Calculated properties

Ag2CrF6 (P-1) by r²SCAN+U (remark: may be too low, without LO-TO splitting) → highest phonon frequency 605 cm-1
AlAgGeTe4 (I-4) by r²SCAN+rVV10 and r²SCAN → mean longitudinal polar phonon 23 meV
BaNiTeO6 (P312) by r²SCAN+U → rms displacement along one axis at 0 K (Ba) 0.038 Å, rms displacement along one axis at 0 K (Ni) 0.035 Å, rms displacement along one axis at 0 K (Te) 0.030 Å, rms displacement along one axis at 0 K (O) 0.056 Å
LiNbO2 (P63/mmc), holes by r²SCAN+SOC → highest power factor over relaxation time (300 K) 4.3 ×10¹⁰ W/(m K² s), highest power factor over relaxation time (600 K) 11 ×10¹⁰ W/(m K² s), highest power factor over relaxation time (900 K) 20 ×10¹⁰ W/(m K² s)
K2SrP4O12 (I-4) by hybrid DFT (HSE06) → electronic permittivity 2.30, refractive index 1.52, birefringence 0.019, reflectance below the gap 0.042, electronic polarisability 20.3 Å³ per formula unit
Ag3PO4 (C2/c) by DFT (r2SCAN) → highest phonon frequency 1027 cm-1, highest longitudinal phonon frequency at gamma 1027 cm-1, mean phonon frequency 346 cm-1, Debye temperature of the mean phonon frequency 664 K, widest phonon gap 329 cm-1, zero point energy 64.4 meV/atom
fct PtFe by DFT (r2SCAN) → rms displacement along one axis at 0 K (Fe) 0.043 Å, rms displacement along one axis at 0 K (Pt) 0.029 Å
Mn2NiO6 (P-31m) by r²SCAN+U → vibrational free energy (50 K) 72 meV/atom, vibrational free energy (100 K) 71 meV/atom, vibrational free energy (200 K) 65 meV/atom, vibrational free energy (298 K) 52 meV/atom, vibrational free energy (600 K) -23 meV/atom, vibrational free energy (1000 K) -177 meV/atom